## (001)-oriented rutile VO2 surface (P4_2/mnm, #136), film thickness 5.4 Å
LDA results
avg. NN distance rNN: 1.779 Å
vertical distance between the film's topmost and bottommost nuclei: 4.267 Å
shortest interatomic distance d_min: 1.741 Å

## FeMn (P4/mmm), (101) surface, 7.9 Å film
GGA-PBEsol results
remark: doubtful
avg. NN distance rNN: 2.316 Å
vertical distance between the film's topmost and bottommost nuclei: 5.838 Å
shortest interatomic distance d_min: 2.305 Å

## (010)-oriented Ta3CN2 surface (Amm2, #38), film thickness 13.5 Å
GGA-PBEsol results
avg. NN distance rNN: 2.052 Å
vertical distance between the film's topmost and bottommost nuclei: 12.63 Å
shortest interatomic distance d_min: 1.961 Å

## (11-20)-oriented intermetallic NiAl surface (R-3m, #166), film thickness 5.4 Å
GGA-PBEsol results
avg. NN distance rNN: 2.408 Å
vertical distance between the film's topmost and bottommost nuclei: 4.231 Å
shortest interatomic distance d_min: 2.340 Å